formula & system & functional & result \\
\hline
product complex of the gas-phase silylation Ru(CH2CHCH2)2(cod) + Si2H6 → Ru(CH2CHCH2)(SiH3)(cod) + SiH3CH2CHCH2 & singlet; cod: 1,5-cyclooctadiene & ωB97X-D3(BJ) & Ru-C distance (bond that the reaction breaks) 2.19 Å; Ru-C Mayer bond order (bond that the reaction breaks) 1.12; Si-Si distance (bond that the reaction breaks) 4.77 Å; Si-Si Mayer bond order (bond that the reaction breaks) 0.00; Ru-Si distance (bond that the reaction forms) 2.42 Å; Ru-Si Mayer bond order (bond that the reaction forms) 0.79 \\
intermediate of the gas-phase reaction Ru(cyclo[CHCHCHCHN])(EtCp) + Si(NH2)4 → Ru(cyclo[CHCHCHCHN])(NH2) + Si(NH2)3(cyclo[C(CH2CH3)CHCHCHCH]) & singlet, with both the old and the new bonds; second reactant: a molecular model of an amino group; surface modeled: silicon nitride & ωB97X-D3(BJ) & Ru-C distance (bond that the reaction breaks) 2.19 Å; Ru-C Mayer bond order (bond that the reaction breaks) 1.17; Si-N distance (bond that the reaction breaks) 1.94 Å; Si-N Mayer bond order (bond that the reaction breaks) 0.79; Ru-N distance (bond that the reaction forms) 2.06 Å; Ru-N Mayer bond order (bond that the reaction forms) 0.63 \\
an intermediate of the gas-phase protolysis Ru(C2H5)Cp(CO)2 + CH3CH(CH3)OH → Ru(CH3CH(CH3)O)Cp(CO)2 + C2H6 & singlet, in which the incoming O or N is bound to a CO's carbon, off the path & ωB97X-D3(BJ) & Ru-C distance (bond that the reaction breaks) 2.58 Å; Ru-C Mayer bond order (bond that the reaction breaks) 0.25; H-O distance (bond that the reaction breaks) 2.37 Å; H-O Mayer bond order (bond that the reaction breaks) 0.00; Ru-O distance (bond that the reaction forms) 2.88 Å; Ru-O Mayer bond order (bond that the reaction forms) 0.00 \\
gas-phase ligand exchange Ru(CH3)Cp(CO)2 + Al(CH3)3 → Ru(CH3)2(CO)2 + Al(CH3)2Cp & - & ωB97X-D3(BJ) & Ru-C distance (new bond in the first product) 2.04 Å; Ru-C Mayer bond order (new bond in the first product) 1.09; Hirshfeld charge on the Ru in the first product 0.42 e; Al-C distance (new bond in the second product) 2.26 Å; Al-C Mayer bond order (new bond in the second product) 1.88; Hirshfeld charge on the Al in the second product 0.50 e \\
product complex of the gas-phase reaction Ru(EtCp)(dmpd) + Si(NH2)4 → Ru(dmpd)(NH2) + Si(NH2)3(cyclo[C(CH2CH3)CHCHCHCH]) & singlet; second reactant: a molecular model of an amino group; surface modeled: silicon nitride; dmpd: 2,4-dimethylpentadienyl & ωB97X-D3(BJ) & Ru-C distance (bond that the reaction breaks) 3.96 Å; Ru-C Mayer bond order (bond that the reaction breaks) 0.03; Si-N distance (bond that the reaction breaks) 1.93 Å; Si-N Mayer bond order (bond that the reaction breaks) 0.85; Ru-N distance (bond that the reaction forms) 2.14 Å; Ru-N Mayer bond order (bond that the reaction forms) 0.47 \\